intermetallic Ti$_5$NiZn$_4$ (P4/mmm) by DFT-r2SCAN -> d$_{NN}$(Ti–Ni) 2.62 Å, d$_{NN}$(Ti–Zn) 2.77 Å
C20H24Br2N8O6S2 (P-1) by r2SCAN+rVV10 -> d$_{NN}$(C–Br) 1.90 Å
zirconium iridium nitride (Zr$_6$IrN$_4$) (Cmcm) by DFT-r2SCAN -> d$_{NN}$(Zr–N) 2.22 Å, d$_{NN}$(Zr–Ir) 2.63 Å
intermetallic Ni$_3$Zn$_2$Sn$_2$ (R3m) by DFT-r2SCAN -> d$_{NN}$(Ni–Sn) 2.52 Å, d$_{NN}$(Ni–Zn) 2.53 Å
zirconium ruthenium zinc silicide (Zr$_2$Ru$_5$ZnSi$_2$) (P4/mbm) by DFT-r2SCAN -> d$_{NN}$(Ru–Si) 2.33 Å, d$_{NN}$(Ru–Zn) 2.65 Å, d$_{NN}$(Zr–Si) 2.71 Å
intermetallic La$_4$PtAg$_2$In (R-3m) by DFT-r2SCAN -> d$_{NN}$(La–Pt) 2.98 Å, d$_{NN}$(La–Ag) 3.15 Å, d$_{NN}$(La–In) 3.41 Å
lithium bismuth bromide (LiBiBr$_4$) (C2/m) by r2SCAN+rVV10 -> d$_{NN}$(Li–Br) 2.76 Å, d$_{NN}$(Bi–Br) 2.82 Å
yttrium aluminum germanide (Y$_3$AlGe$_2$) (Pnma) by DFT-r2SCAN -> d$_{NN}$(Al–Ge) 2.53 Å, d$_{NN}$(Y–Ge) 2.89 Å
intermetallic Ba$_3$Pt$_8$In (R3m) by DFT-r2SCAN -> shortest Pt–Pt bond length 2.72 Å, d$_{NN}$(Pt–In) 3.17 Å, d$_{NN}$(Ba–Pt) 3.18 Å
RhPt6Cu (P4/mmm) by DFT-r2SCAN -> d$_{NN}$(Pt–Cu) 2.73 Å, shortest Pt–Pt bond length 2.73 Å, d$_{NN}$(Rh–Pt) 2.75 Å
intermetallic YZrPd$_2$ (Amm2) by DFT-r2SCAN -> d$_{NN}$(Y–Pd) 2.78 Å, d$_{NN}$(Zr–Pd) 2.87 Å
C$_{17}$H$_{15}$ClN$_2$O$_5$ (P-1) by r2SCAN+rVV10 -> d$_{NN}$(C–H) 1.08 Å, d$_{NN}$(C–O) 1.20 Å, d$_{NN}$(O–N) 1.22 Å, d$_{NN}$(C–N) 1.28 Å, shortest C–C bond length 1.38 Å, d$_{NN}$(C–Cl) 1.74 Å